DFT (PBEsol) run on amorphous InGaZnO4 with 6.9 OH/nm², band of the O-H stretch of OH bonded to Ga and Mo (one mode per cell) at the reacting site after the step O-H* + MoO2Cl2 → O-MoO2Cl* + HCl, cell covering 1.2 square nanometres (remark: not checked against measurements; one small patch, and a learned potential made the glass; the product may have lower forms) finished: surface-normal component of the infrared intensity per cell = 9.3 km/mol
r2SCAN meta-GGA run on amorphous ternary oxide containing indium and gallium in a mole ratio of 1 to 5, Ga atom (with a share of the trapped electrons; neighbours O at 1.84, 1.88 and 1.91 Å; nearest metal In at 2.62 Å; 2.62 Å from the defect) at an O vacancy holding one H (charge -1; as H on metal; the missing O was bonded to 3 Ga; nearest metals Ga at 1.8 Å, Ga at 1.8 Å, Ga at 2.6 Å, Ga at 3.4 Å and Ga at 3.5 Å) (remark: not checked against measurements; a learned potential made the glass; metals trap two of the electrons, and in HSE06 such forms are almost never as stable as charge +1; includes a lasting rearrangement of the glass; without the cell's charged background, about 0.2 eV higher per unit of positive charge; with the core hole its sign may differ) finished: initial-state Ga 1s core-level binding energy shift relative to the Ga average in the defect-free film = 0.16 eV, initial-state gallium 1s core-electron binding energy minus that of the same atom without the defect = 0.06 eV
PBEsol on HSE06 geometries run on AlN, tungsten-on-aluminum substitution (W_Al), charge +2, spin 1/2, about Cs symmetry, nucleus: Al with 4 N at 1.86 to 1.95 Å, 3.21 Å from the atom with the most spin, mean of 2 alike finished: e²qQ/h of ²⁷Al = 7.08 MHz, ∫(ρ↑ − ρ↓) dV over the atom's Voronoi cell = 0.008 electrons
r²SCAN+rVV10 run on (0001)-oriented wurtzite Al0.67Sc0.33N between shorted (111)-oriented platinum electrodes, 8 cation planes thick, ordered alloy with zigzag chains of the rarer cation, fcc Pt strained to fit the film, abrupt single-domain model, with Al in place of the metal of the electrode's first plane at its top interface, polarized away from the top interface, at the interface that the polarization points away from (remark: not checked against measurements; an electrode reconstructed) finished: number of contacts from film N to electrode Al, normalized by interface area = 7.2 per nm², minimum d(N–Al) across the interface (film N, electrode Al) = 1.85 angstrom, average length of interfacial contacts between N atoms of the film and Al atoms of the electrode = 1.87 angstrom, number of contacts from film Sc to electrode Pt, normalized by interface area = 3.6 per nm², minimum d(Sc–Pt) across the interface (film Sc, electrode Pt) = 2.88 angstrom, average length of interfacial contacts between Sc atoms of the film and Pt atoms of the electrode = 2.88 angstrom
PBE0-D3(BJ)//ωB97X-D3(BJ) run on homogeneous gas reaction in which MoCl4 and GeH4 swap ligands to yield MoHCl3 and GeH3Cl (remark: not checked against measurements) finished: ΔH‡(298 K) relative to separated reactants on the triplet surface = 96.6 kJ/mol
DD-r²SCAN run on baddeleyite-type HfO2, sulfur-on-oxygen substitution complexed with a hydrogen interstitial defect (S_O–H_i), at the O site with 3 Hf neighbors (average distance 2.08 Å), spin moment 1 μB in the +2 charge state and 0 μB in the +1 charge state (remark: it has rearranged away from the named sites; one charge is never the lowest (negative U)) finished: generalised configuration coordinate offset ΔQ between the +2 and +1 charge states = 2.97 amu^½ Å, largest single-atom relaxation between charge states +2 and +1 = 0.29 angstrom
LAK on r²SCAN geometries run on amorphous Ga-Zn oxide (Ga:Zn = 1:2), Ga atom (bonded to 4 O; 3.18 Å from the defect) at an O vacancy (charge +2; the missing O was bonded to 3 Zn; nearest metals Zn at 2.1 Å, Zn at 2.7 Å, Zn at 2.7 Å, Ga at 3.2 Å and Zn at 3.3 Å) (remark: such values missed their lab check; a learned potential made the glass; includes a lasting rearrangement of the glass) finished: ⁷¹Ga quadrupole coupling constant (C_Q) = -13.4 MHz
ωB97M-V//ωB97X-D3(BJ) run on gas-phase product complex Sc(N(CH3)2)2(CH3O)·HN(CH3)2 from the protonolysis Sc(N(CH3)2)3 + CH3OH, spin-zero state (remark: not checked against measurements) finished: H(298 K) − ΣH(free reactants, 298 K) = -203.4 kJ/mol
r2SCAN meta-GGA run on Ir_i in amorphous HfAl2O5, charge state 0, averaged over cells (remark: a learned potential made the glass) finished: Bader atomic charge of Ir at the TS of the hop = -0.17 e, total magnetisation at the diffusion saddle point = 1 Bohr magnetons, shortest interatomic distance to Ir at the migration transition state = 1.99 angstrom, transition-state strain energy of the glass matrix for migration = 2.65 eV
rev-vdW-DF2 run on SiH3CH3 adsorbed on Ru/Si-terminated CsCl-type RuSi(110) precovered with 12.3 F per nm², 0.97 nm² cell (remark: the surface itself rearranges; the layer rearranges into a lower form than its reference; an adsorbed state may be short-lived; it may split as it lands; the layer has a lower arrangement that the search missed; may include a further rebuilding of the surface) finished: q_ads (Bader) = 0.33 e, work function shift upon adsorption = -0.80 eV, highest-frequency harmonic mode of the adsorbate = 3107 cm^-1
DFT (PBEsol) run on anatase TiO2 with 1 P for Ti and 1 N for O in 16 formula units, lowest arrangement found, stress-free, space group P1, the ideal anatase cell's axes a ≤ b (remark: not checked against measurements; includes local shifts around the defects) finished: mean Ti polar displacement ⟨ua⟩ = 0.032 angstrom, average Ti polar off-centering along b = 0.005 angstrom, mean Ti polar displacement along the c axis = 0.018 angstrom
HSE06 hybrid DFT run on N_O defect near the interface between amorphous SiO2 and the amorphous InGaZnO4 beneath it, 0.8 Å into the amorphous InGaZnO4 from interface 1, at a site bonded to 1 Ga + 1 In + 1 Si, Fermi level at the VBM of amorphous InGaZnO4, against N2 molecules and O2 molecules (remark: one site in one model; not checked against measurements) finished: formation energy (q = 0) = 4.60 eV, formation energy (q = -1) = 6.79 eV
r²SCAN-D4//ωB97X-D3(BJ) run on protolytic elimination of CH4 from B(CH3)3 + CH3SH to form B(CH3)2(SCH3) in the gas phase finished: ΔrH(298 K) = -94.8 kJ/mol
HSE06 ΔSCF on r²SCAN+rVV10 geometries run on clean Cu2O(111), surface Cu atom (bonded to O; 0.9 Å below the adsorbate-free surface's top heavy atom; one of 4 alike) beside reacted GaMe3 (split into C2H6Ga (on O) and CH3O (with O from the slab, with no bond to the surface)), adsorbed at a surface density of 0.81 × 10¹⁴ per cm² (remark: its lab check passed, but had no case like this; another termination may be more stable; the surface is metastable, as it has a lower form; includes a rearrangement of the slab; its calibration, in a metal, may not carry over; other products may be lower; less sure for a transition metal in a compound) finished: Cu 2p3/2 BE (vs. E_vac of the adsorbate-free surface, one-point calibration to experiment) = 937.49 eV
LAK on r²SCAN geometries run on amorphous In-Zn oxide (In:Zn = 1:1), O atom (bonded to 2 In and 2 Zn at 1.95 to 2.47 Å), defect-free, quenched sample 5 (remark: such values missed their lab check; a learned potential made the glass) finished: C_Q(¹⁷O) = 4.13 MHz
r²SCAN+rVV10 run on Si0.5Ge0.5(100)-(2×1) with one F per dimer atom, etch step F(g) → F (on its neighbour Ge), with none of the surface's bonds parted (the first reaction of F• near the Ge-Ge back bond of (*Ge)(*Si)GeF2; once the site has reacted with 1 F2), near the site: one Ge atom starts bonded to Si at 2.37, Ge at 2.43, Ge at 2.44, Ge at 2.45 Å, 1.22 nm² cell (remark: its electronic state is in doubt; one random arrangement of the alloy) finished: r(Ge–F) for the newly formed bond, product = 1.84 angstrom
r²SCAN+rVV10 run on amorphous MgAl2O4, one triplet O2 molecule, at one cell's bottleneck, centred 1.05 Å from the nearest atom of the undisturbed glass, closest contact O to Al 2.02 Å, at the transition state (remark: a learned potential made the glass; bonds of the glass change; the search can miss sites where the gas takes an electron or reacts; for the intact gas, which may also react with the glass; what the saddle joins is unconfirmed; the gas is partly an ion, which semilocal DFT favours; some of the gas's spin passes to the glass; another electronic state may be lower; a lower path may be missing; the top is approximate, as no saddle converged) finished: ω_harm of the guest (highest mode, fixed host) = 1070 cm^-1, 2nd largest harmonic wavenumber of the guest species with the host immobilized = 410 cm^-1, 3rd highest harmonic frequency from the guest-only partial Hessian = 380 cm^-1, 4th highest harmonic frequency of the guest (host atoms fixed) = 290 cm^-1, 5th highest harmonic frequency of the guest (host atoms fixed) = 250 cm^-1
PBEsol on r²SCAN+rVV10 geometries run on MgO:Cd (rock salt, 1 Cd_Mg in 16 f.u.), stress-free Im-3m cell, pseudocubic lattice parameters ordered a ≤ b ≤ c (remark: this method missed its lab check) finished: optical dielectric constant ε_opt (E ∥ a) = 3.32, b-axis optical permittivity = 3.32, optical-frequency dielectric constant for E ∥ c = 3.32
G₀W₀@r²SCAN + r²SCAN relaxation energies run on cubic BN, platinum interstitial defect (Pt_i) (remark: a lower state may be missing; the guest may have taken a host atom's site; not converged with the cell's size; spin-orbit coupling matters here, and is left out; less sure for a partly filled d or f shell; an unsure finite-size correction; the host's gap may be too narrow; not checked against measurements) finished: transition level ε(+2/+1) measured from the VBM = 2.00 eV
HSE06 hybrid DFT run on monoclinic Ga2O3, fluorine-on-oxygen substitution complexed with an iron-on-gallium substitution (F_O–Fe_Ga), charge 0, spin 2, on the O site with 3 Ga at a mean 1.91 Å and the Ga site with 6 O at a mean 2.00 Å, about C1 symmetry, nucleus: Fe with 5 O at 1.98 to 2.19 Å and 1 F at 2.26 Å, part of the defect and with the most spin finished: ∫(ρ↑ − ρ↓) dV over the atom's Voronoi cell = 3.700 electrons, s contribution to the site's PAW-sphere spin magnetisation = 0.019 electrons, Np↑ − Np↓ in the atom's PAW sphere = 0.018 electrons, atomic d spin population ρd (PAW sphere) = 3.633 electrons
HSE06 hybrid DFT run on α-Al2O3, lanthanum-on-aluminum substitution complexed with an oxygen interstitial (La_Al–O_i), most favourable atomic arrangement for each defect charge (remark: not checked against measurements) finished: lowest eigenvalue of the elastic dipole tensor in charge state 0 (positive for lattice expansion) = 28.3 eV, intermediate eigenvalue of the elastic dipole tensor in charge state 0 (positive for lattice expansion) = 45.9 eV, highest principal component of the elastic dipole tensor, P_max (charge state 0, positive for expansion of the host) = 55.7 eV
optB88-vdW//rev-vdW-DF2 run on N2 on Al/Cu-terminated η2-CuAl(001) (axis setting b < c < a) (remark: the same calculation in rev-vdW-DF2 missed its lab check on binding energies) finished: adsorption free energy in the harmonic approximation at 200 °C and 10 Pa = 0.79 eV, adsorption free energy in the harmonic approximation at 300 °C and 10 Pa = 1.00 eV, adsorption free energy in the harmonic approximation at 400 °C and 10 Pa = 1.20 eV
optB88-vdW on rev-vdW-DF2 geometries run on clean GaN(10-10) surface, ordered monolayer of the phosphonic acid C8H19O3P (R-PO(OH)2 → RPO3H* + H*, R = octyl, H* on a surface anion), Γ = 4.06 molecules nm⁻², 2/cell (remark: not checked against measurements; protons moved, so the layer isn't quite the equation's product) finished: grafting energy per molecule from the vapour onto the ungrafted surface (favourable when negative) = -5.29 eV
r²SCAN+rVV10 run on bare β-Si3N4(0001), reaction AlMe3 → AlMe2* + Me* (dissociative adsorption), calculated in a cell of 1.50 square nanometers (remark: not checked against measurements; other bonds change too) finished: energy of reaction from isolated reactants to product = -6.11 eV